DFT results

Compound  Space group  Case  Theory  Remark  Result
Ce3ZrO8  Pm-3m  -  r²SCAN  -  bulk modulus 206 GPa
CuCrBr4  P2/m  sulfur-for-bromine substitution (next to 1 Cr and 2 Cu), 1-in-16 replacement  r²SCAN  doubtful: it includes the strain energy of another functional's geometry  substitutional energy 0.6 eV